Calculated properties

hexagonal Na3Sb (P6_3/mmc), (10-10)-oriented surface, 9.3 Å film
functional: WC
E_vac − EF: 3.11 eV

monoclinic PdSb2 (C2/c), (001)-oriented surface, 15.0 Å film
functional: PBEsol
average distance from each atom to its closest neighbor: 2.618 angstrom
slab thickness between the outermost nuclei: 13.37 angstrom
smallest interatomic separation: 2.559 angstrom